Computed values

PBEsol's bands and phonons, by Fröhlich's formula predicts that trigonal ThH2Br2 (No. 164) has a Fröhlich coupling α of the more strongly coupled carrier of 2.8.